Compound & Space group & Method & Result \\
\hline
tetragonal MnAlSi & #107 & r²SCAN + SOC & valence-band spin splitting Δ_v 1 meV; valence-band spin-splitting strength α_v 0.07 eV Å; conduction-band spin splitting 25 meV \\
orthorhombic Zr5Ga2Bi2 & #64 & DFT (r2SCAN) & N(E_F) 0.70 per eV per atom \\
hexagonal Y5AuSn3 & #193 & DFT (r2SCAN) & 4d orbital population per Y atom (occupied states) 2.0; occupied Y 4d band center relative to the Fermi level -2.10 eV; 5d orbital population per Au atom (occupied states) 9.6; occupied Au 5d band center relative to the Fermi level -5.26 eV; 5s orbital population per Sn atom (occupied states) 1.4; occupied Sn 5s band center relative to the Fermi level -7.52 eV \\
NiPt5Zn6 & P2/m & DFT (r2SCAN) & absorptive part of the interband relative permittivity at 3 eV 11; absorptive part of the interband relative permittivity at 5 eV 6.8 \\